Computed values

When a neutral S-site vacancy (site 2 of 3) in ordered MoS₁.₅Se₀.₅ (P6̄m2) (36-atom cell) is calculated with rev-vdW-DF2, the average outward relaxation of the first-neighbor shell around the defect is -0.001 Å and the largest atomic shift in the host crystal is 0.083 Å.
We ran DFT-PBEsol on Bi substituting for Hf in monoclinic HfO2 (P21/c) (1 in 8) and found that its net spin magnetic moment per cell is 1 Bohr magnetons and its maximum site-projected spin moment is 0.278 Bohr magnetons.